Calculated properties

[HSE06] monoclinic LuB12H12 [No. 15]: calculated least direct gap = 1.63 eV